Computed values

Within DFT (r2SCAN), vanadium tantalum carbide (VTaC2) [#174] (+2.4% biaxial strain in the (11-20) plane) (remark: doubtful: the average over energy may be far from the value at the Fermi level itself, and can even change the other way) is found to have a near-Fermi-level density of states (DOS, window half-width ≈ 0.4 eV) of 0.433 states/eV per atom. Within DFT (PBEsol), InB2As2P [#156] is found to have a near-Fermi-level density of states (DOS, window half-width ≈ 0.4 eV) of 0.267 states/eV per atom. GePdO2 [#74] was studied in AM05, where its near-Fermi-level density of states (DOS, window half-width ≈ 0.4 eV) equals 0.186 states/eV per atom. TaNbMo2S8 [Imm2] (+2% biaxial strain in the (010) plane) was studied in PBE+D3(BJ) (remark: doubtful), where its near-Fermi-level density of states (DOS, window half-width ≈ 0.4 eV) equals 0.350 states/eV per atom. Within r2SCAN+D3(BJ), niobium tungsten molybdenum selenide (NbW2MoSe8) [#25] (+1.5% biaxial strain in the (010) plane) (remark: doubtful: the average over energy may be far from the value at the Fermi level itself, and can even change the other way) is found to have a near-Fermi-level density of states (DOS, window half-width ≈ 0.4 eV) of 0.234 states/eV per atom. GeGaSb3Te7 [#156] was studied in DFT (PBE), where its near-Fermi-level density of states (DOS, window half-width ≈ 0.4 eV) equals 0.273 states/eV per atom. Within LAK, tantalum molybdenum carbide (Ta5MoC6) [#12] (+5.4% shear strain between [010] and [001]) is found to have a near-Fermi-level density of states (DOS, window half-width ≈ 0.4 eV) of 0.321 states/eV per atom. Within DFT (PBE), Nb4Pd3P8 [P-4m2] is found to have a near-Fermi-level density of states (DOS, window half-width ≈ 0.4 eV) of 0.417 states/eV per atom.